Simulation summary

formula & symmetry & case & functional & remark & result \\
\hline
Ga1 In8 Si1 & P1, no. 1 & - & WC & - & density of states within about 0.2 eV of the Fermi level 0.426 states/eV per atom \\
Bi2 Ge1 Sb2 Te7 & P3m1, no. 156 & - & rev-vdW-DF2 & doubtful: the gap is so narrow that the bands may be inverted & electron effective mass 0.11 electron masses \\
InSnO3 & P-31m & - & DFT-HSE06 & - & computed band gap 2.2 eV \\
Mg2 O6 W1 Y1 & R3, no. 146 & - & DFT-r2SCAN & - & volume 11 Å³ per atom \\
MnP-type MoAs & Pnma & +1% biaxial strain in the (001) plane & DFT-HSE06 & - & volume 16 Å³ per atom \\
Mg2Zn3S2O3 & P1 & - & DFT-PBEsol & - & electron effective mass 0.21 electron masses \\
Ca1 Fe1 Si2 & Cmcm, no. 63 & - & DFT-r2SCAN & - & volume 18 Å³ per atom \\
Al1 Cr2 N1 & P6₃/mmc, no. 194 & - & PET-OMat-S (machine-learned potential) & - & bulk modulus 117 GPa \\